DFT results

[DFT-PBEsol] RuAl3Ta4 (Im-3m): formation energy = 0.03 eV per atom
[DFT-PBE] Hf2CaBaO6 (Pmm2): formation energy = -3.35 eV per atom
[PET-OMat-S (machine-learned potential)] VNb3C2N2 (Cm): formation energy = -0.65 eV per atom
[PBEsol+D3(BJ)] B1 germanium carbide: formation energy = 1.06 eV per atom
[PET-MAD-S 1.6 (machine-learned potential)] AgAuPt2 (P2/m): formation energy = -0.03 eV per atom
[optB88-vdW] AuTi3C (Pm-3m): formation energy = -0.72 eV per atom
[r2SCAN+D3(BJ)-ATM] Sn2HfS3Se3 (P3m1): formation energy = -0.91 eV per atom
[MACE-MPA-0 (machine-learned potential)] Cr3Ge (Pm-3m): formation energy = 0.14 eV per atom
[DFT-r2SCAN] GeZrO4 (Pc) (remark: doubtful: it includes the strain energy of another functional's geometry): formation energy = -2.79 eV per atom
[rVV10] Zr2SSe2Te (P3m1): formation energy = -1.15 eV per atom
[MACE-MPA-0 (machine-learned potential)] SnSiGe2 (P3m1): formation energy = 0.08 eV per atom
[PET-OMat-S (machine-learned potential)] HfSiC2 (P3m1): formation energy = -0.08 eV per atom
[PBE+D3(BJ)] TaReS2Te2 (P-6m2): formation energy = -0.55 eV per atom
[DFT-PBEsol] Pb3Ge5 (Cm): formation energy = 0.26 eV per atom
[PW91] Sc3YIn2N6 (C2/m) (remark: doubtful: it includes the strain energy of another functional's geometry): formation energy = -1.09 eV per atom
[PW91] PtIrO4 (Cmmm) (remark: doubtful: it includes the strain energy of another functional's geometry): formation energy = -0.65 eV per atom
[PET-MAD-S 1.6 (machine-learned potential)] BiLi2AsF12 (P-1): formation energy = -2.48 eV per atom
[PBE+D3(BJ)] TaBiYKO6 (P4mm): formation energy = -2.43 eV per atom
[DFT-PBE] FeHfP (Pnma): formation energy = -1.05 eV per atom
[RPBE] TiTe2 (R3m) (remark: doubtful: it includes the strain energy of another functional's geometry): formation energy = -0.58 eV per atom; vs measured: TiTe2 (P-3m1): formation enthalpy = -50.9 kcal/mol, or -0.736 eV/atom
[DFT-PBE] HfTi3O8 (Pm): formation energy = -3.11 eV per atom
[PET-OMAD-S (machine-learned potential)] TaNbAsSb (Imm2): formation energy = -0.38 eV per atom
[DFT (LDA)] W3NbSe8 (Imm2) (remark: doubtful: it includes the strain energy of another functional's geometry): formation energy = -0.62 eV per atom
[DFT-PBE] Ca2As (I4/mmm): formation energy = -0.94 eV per atom
[MS2] Hf4S5TeSe2 (Cm) (remark: doubtful: it includes the strain energy of another functional's geometry): formation energy = -1.45 eV per atom
[SevenNet-l3i5 (machine-learned potential)] manganese aluminium boride MAB phase (Cmmm): formation energy = -0.51 eV per atom
[r2SCAN+D3(BJ)] Ga4Te2SeS (P3m1) (remark: doubtful: it includes the strain energy of another functional's geometry): formation energy = -0.54 eV per atom
[SevenNet-0 (machine-learned potential)] Sn2GeC (P-4m2) (remark: doubtful: it relaxed to a cell whose proportions differ from the given one's by over 8%): formation energy = 0.62 eV per atom
[DFT-PBEsol] TiMoCo4 (F-43m): formation energy = -0.14 eV per atom
[DFT (LDA)] TiPbCSe (P3m1): formation energy = 0.04 eV per atom
[DFT-PBEsol] SnSi4C3Ge2 (I-4m2): formation energy = 0.37 eV per atom
[SevenNet-0+D3(BJ) (machine-learned potential)] Nb4Li2O11 (C2/m): formation energy = -2.46 eV per atom